Simulation summary

r2SCAN+rVV10 predicts that SrBi2O4 (100) covered by Nb2GaC (10-10) has a shortest interatomic distance across the interface of 1.86 Å and a potential step due to the interface dipole of 2.07 eV.
r2SCAN+rVV10 gives NbRu (101) covered by Au (111) an ideal work of separation (W_sep) of 3.31 J/m², a shortest interatomic distance across the interface of 2.71 Å and a V_CPD of 0.86 eV.
a dielectric-dependent hybrid + spin-orbit coupling gives a β-Ga2O3/β-(Al0.125Ga0.875)2O3 heterostructure, (001) orientation, at the in-plane lattice constant of β-Al0.75Ga1.25O3 (remark: this method failed a lab check: barrier for holes) a valence band step from the second layer to the first layer of 0.004 eV.
r2SCAN+rVV10 gives PtAl (100) covered by Ti2AlC (0001) an ideal work of separation (W_sep) of 3.97 J/m², a shortest interatomic distance across the interface of 2.48 Å and a V_CPD of 0.25 eV.
r2SCAN meta-GGA predicts that a HfW2 contact on GaN (10-10) has an interface energy of 0.80 J/m².
r2SCAN meta-GGA predicts that a PdIn contact on 6H-SiC (000-1) has an interface energy of 1.59 J/m².
r2SCAN+rVV10 predicts that P4/nmm BiOF(001) on P4/mbm RbAlF4(001) has an ideal work of separation (W_sep) of 0.18 J/m², a shortest interatomic distance across the interface of 2.82 Å and a potential step due to the interface dipole of 0.19 eV.
r2SCAN with HSE06 band edges gives Yb on 6H-SiC(0001) (remark: this method failed its lab check) an Ec − EF at the interface of 1.23 eV and an EF − Ev at the interface of 1.68 eV.
r2SCAN+rVV10 predicts that the Cd (0001)/SrSnO3 (001) (orthorhombic perovskite type) interface (remark: this method failed a lab check: a work of adhesion's change between two substrates) has a separation work of 0.78 J/m², a work of adhesion (capped at twice the metal surface energy) of 0.78 J/m² and a θc of 45 °.
r2SCAN with HSE06 band edges predicts that largely disordered HfPt on amorphous HfO2 with 4.5 O/nm² between them (remark: a learned potential made the glass; doubtful) has an EF − Ev at the interface of 4.312 eV.
r2SCAN with HSE06 band edges predicts that ErSi on Si(110), with segregated Pt (remark: this method failed its lab check; 4f levels left out) has an Ec − EF at the interface of 0.61 eV and an EF − Ev at the interface of 0.51 eV.
HSE06 + spin-orbit coupling predicts that a Zn0.875Cd0.0625Mg0.0625S/AlGaP (Al content 6.25%) heterostructure, (110) orientation, at the in-plane lattice constant of Al0.0625Ga0.9375P (remark: this method failed a lab check: barrier for electrons) has a conduction band step from the first layer to the second layer of 0.101 eV.
r2SCAN+rVV10 with HSE06 band edges gives monoclinic Al2O3 (100) with a Mo (100) overlayer (remark: this method failed a lab check: a barrier's change between two metals on one substrate) an Ec − EF at the interface of 1.72 eV and an EF − Ev at the interface of 4.91 eV.
a dielectric-dependent hybrid + spin-orbit coupling predicts that a β-(Al0.125Ga0.875)2O3/β-Al0.75In0.5Ga0.75O3 heterostructure, (010) orientation, at the in-plane lattice constant of β-Al0.75In0.5Ga0.75O3 has a conduction band step from the first layer to the second layer of -0.159 eV, a calculated band gap Eg of the first layer of 5.057 eV and a calculated band gap Eg of the second layer of 4.952 eV.
r2SCAN+rVV10 with HSE06 band edges predicts that SnO2 (100) with an Er (0001) overlayer (remark: this method failed a lab check: a barrier's change between two metals on one substrate; 4f levels left out) has an Ec − EF at the interface of -0.73 eV and an EF − Ev at the interface of 3.58 eV.
r2SCAN+rVV10 with HSE06 band edges gives P-4m2 HgCdTe2(100) [zincblende (110)] on Ibam Ba2ZnAs2(010) a valence band step from the substrate to the film of -0.42 eV and a conduction band step from the substrate to the film of -1.10 eV.
r2SCAN with HSE06 band edges predicts that ZrBi on Ge(110) (remark: this method failed its lab check) has an Ec − EF at the interface of 0.32 eV and an EF − Ev at the interface of 0.33 eV.
r2SCAN meta-GGA predicts that a-ZrO2 covered by Zr3Nb (remark: a learned potential made the glass; this method failed a lab check: effective work function on HfO₂) has a gate electrode EWF of 3.798 eV.
r2SCAN with HSE06 band edges gives a HfNi2Si2 contact on AlN (0001) (remark: this method failed its lab check) an Ec − EF at the interface of 2.34 eV and an EF − Ev at the interface of 3.27 eV.
r2SCAN+rVV10 gives ScAlN2 (100) [wurtzite (11-20)] covered by GeSe (100) an ideal work of separation (W_sep) of 1.31 J/m², a shortest interatomic distance across the interface of 1.91 Å and a potential step due to the interface dipole of 2.61 eV.
r2SCAN+rVV10 predicts that ZrSe3 (001) covered by Ta (110) (remark: this method failed a lab check: work of separation) has an ideal work of separation (W_sep) of 3.24 J/m².
r2SCAN+rVV10 gives 1T'-MoTe2 (001) covered by Y4C5 (100) an ideal work of separation (W_sep) of 1.17 J/m², a shortest interatomic distance across the interface of 2.96 Å and a V_CPD of -1.28 eV.
r2SCAN+rVV10 gives TiAl (101) covered by trigonal SiO2 (10-10) (remark: an idealized interface; this method failed its lab check) a frozen-ion A/C of the interface of -2.8 m²/F and an added EOT (electronic response only) of -1.0 Å.
r2SCAN+rVV10 with HSE06 band edges predicts that Pm-3m LaPd3(100) on Fm-3m CaO(100) (remark: this method failed a lab check: a barrier's change between two metals on one substrate) has an Ec − EF at the interface of 2.78 eV and an EF − Ev at the interface of 2.54 eV.